DFT results

WSiC2 (space group P3m1) | DFT (r2SCAN) | a-axis length: 3.096 angstrom | lattice constant c: 16.68 angstrom
In6AsSb5 (space group P-4m2), In-site Si (site 3 of 3), 1 in 12 | DFT (PBE) | a-axis length: 4.636 angstrom | lattice constant c: 19.50 angstrom | mean dopant–neighbour distance over the 4 closest atoms: 2.675 angstrom | per-atom volume change ΔV/V_0: -1.085 %